- loss of one F atom from adsorbed RuOF to the Ru(0001) surface, leaving RuO* and F*, at a boron precoverage of 23.6 atoms per nm², 1.02 nm² of surface per periodic cell: rev-vdW-DF2 (remark: this method puts whole depositions too far uphill; a pose with a barely broken bond is lower; an adsorbed state may be short-lived; the surface itself rearranges; the layer rearranges into a lower form than its reference; the layer has a lower arrangement that the search missed; the search may have missed a lower arrangement of the layer) reaction energy at infinite separation of the adsorbed species -0.75 eV